Simulation summary

r²SCAN+rVV10 run on 2×1-reconstructed Si(001) with all other surface sites terminated by H, reaction AlCl3(g) → AlCl2* + Cl* (dissociative adsorption) at the two atoms of one dimer (bare Si and bare Si), 2.36 nm² cell (remark: the saddle may be that of another motion) finished: ΔZPE (adsorbed reactants → transition state) = 0.00 eV, zero-point energy of the transition state relative to that of the isolated reactants = 0.03 eV
r²SCAN+rVV10 run on α-cristobalite SiO2(101) surface with a single-silanol density of 4.9 nm⁻², reaction La-O-H* + Hf(NMe2)4 → La-O-Hf(NMe2)3* + HNMe2 (next cycle's ligand exchange; following O-H* + LaCp3 → O-La(C5H5)2* + CpH and then O-La(C5H5)2* + H2O → O-La(C5H5)(OH)* + CpH and then O-La(C5H5)(OH)* + H2O → O-La(OH)2* + CpH; the grafted La is bonded to two O and two OH of the surface), 1.63 nm² cell (remark: other bonds change too) finished: zero-point vibrational energy (ZPVE) correction to the barrier height, measured from the adsorbed state = -0.10 eV, change in zero-point energy on adsorption, before reaction = 0.08 eV
r²SCAN+rVV10 run on uncovered Si0.5Ge0.5(001) growth surface with 2×1 surface symmetry, reaction GeH4(g) → GeH3* + H* (dissociative adsorption) at the two atoms of one dimer (bare Si and bare Si), 2.46 nm² cell (remark: one random arrangement of the alloy) finished: zero-point vibrational energy (ZPVE) correction to the barrier height, measured from the adsorbed state = -0.02 eV, ΔZPE of the transition state relative to the separated reactants = 0.00 eV, change in zero-point energy on adsorption, before reaction = 0.02 eV, ZPE(product) − ZPE(separated reactants) = 0.05 eV
r²SCAN+rVV10 run on H/Ge(100)-(2×1) with H-Ge-Ge-H dimers, etch step (*Ge)2(*GeH)GeH + HF(g) → (*Ge)(*GeH)GeHF + *GeH (HF breaking the Ge-Ge back bond), 1.28 nm² cell finished: ZPE correction to E_a (adsorbed state → TS) = -0.09 eV, ZPE(TS) − ZPE(separated reactants) = -0.05 eV, change in zero-point energy upon adsorption, before reaction = 0.04 eV, ZPE correction to ΔE_rxn (product relative to separated reactants) = 0.00 eV